O6RuSr2Ti [#87], +1.6% biaxial strain in the (001) plane | DFT (PBEsol) (remark: doubtful) | average in-plane stress (tensile positive): 5.804 GPa | spin polarization P close to the Fermi level: -44.14 %
In3AlO6 [R3] | RPBE (remark: doubtful: it includes the strain energy of another functional's geometry) | formation enthalpy: -1.65 eV atom⁻¹
Br2CdHgI2 [#115], -1% uniaxial strain along [110] | B3LYP | theoretical Eg^dir: 2.452 eV
C5Si3Ta3 [#8], +3% biaxial strain in the (001) plane | DFT (PBEsol) | distance from Si to its farthest first-shell neighbor: 2.097 Å | strain along the (001) plane normal: -1.595 %